Calculated properties

When Cu2Ir2RuAgNb2 [No. 47] (m/n superlattice, m = 2, n = 2) is calculated with r²SCAN, the mean density of states in a window of roughly ±0.4 eV centred on E_F is 0.632 states/eV per atom.

When NiCoPt2Pd2 [No. 99] (m/n superlattice, m = 1, n = 1) is calculated with r²SCAN, the mean density of states in a window of roughly ±0.4 eV centred on E_F is 0.909 states/eV per atom, the electron spin polarization in an energy window around E_F is -62.13 % and the maximum atom-resolved spin moment is 2.283 Bohr magnetons.

We ran GGA-PBEsol on Ir5Ta [No. 65] and found that its mean density of states in a window of roughly ±0.4 eV centred on E_F is 0.657 states/eV per atom.

When Au3Pt [No. 166] is calculated with r²SCAN+rVV10, the mean density of states in a window of roughly ±0.4 eV centred on E_F is 0.370 states/eV per atom.